Crystal & Case & Functional & Remark & Electron affinity χ [eV] \\
\hline
PbHgBr$_4$ & atomically thin sheet, on the lattice of CdHgBr4 & DFT (PBEsol) & - & 4.71 \\
BiSbSeTe$_2$ & atomically thin sheet & r²SCAN+D3(BJ) & doubtful & 4.43 \\
SnBiSbTe$_4$ & atomically thin sheet, +2% uniaxial strain in its plane, at right angles to a shortest lattice vector & LAK & doubtful & 4.23 \\
GeSb$_2$Te$_4$ (GST124) & atomically thin sheet, +4% uniaxial strain along a shortest lattice vector & DFT (PBE) & doubtful & 4.55 \\
InS (indium monosulfide) & atomically thin sheet & PBEsol+D3 & - & 4.39 \\
ordered MoSe$_{0.5}$Te$_{1.5}$ & atomically thin sheet & RPBE & doubtful & 3.46 \\
TlGaTe$_2$ (thallium gallium telluride) & atomically thin sheet, -0.75% uniaxial strain in its plane, at right angles to a shortest lattice vector & DFT (PBE) & doubtful & 3.99 \\
Ti$_4$N$_4$Cl$_3$Br & atomically thin sheet & DFT (PBEsol) & doubtful & 5.94 \\
ordered Cd$_{0.5}$Zn$_{0.5}$Cl$_2$ & atomically thin sheet & DFT-LDA & - & 4.38 \\
Mg2SnBr6 & sheet, -0.8% biaxial strain in its plane & r²SCAN+rVV10 & - & 3.25 \\
Sb$_2$S$_3$ (antimony sulfide) & atomically thin sheet, -1% biaxial strain in its plane & HSE06 hybrid DFT & - & 4.75 \\
CuGaBr$_4$ & atomically thin sheet, +2% biaxial strain in its plane & HSE06 hybrid DFT & - & 4.41 \\
CrSBr (chromium sulfide bromide) & atomically thin sheet, +2.4% uniaxial strain in its plane, at right angles to a shortest lattice vector, other dimensions held & DFT (PBE) & - & 5.54 \\
CoCl$_2$ (cobalt(II) chloride) & atomically thin sheet & revPBE & - & 5.72 \\
MoTe$_2$ (molybdenum ditelluride) & atomically thin sheet & HSEsol & - & 3.57 \\
As$_2$Se$_3$ (arsenic selenide) & atomically thin sheet, +0.8% biaxial strain in its plane & r2SCAN meta-GGA & doubtful: it relaxed to a cell whose proportions differ from the given one's by over 8% & 3.62 \\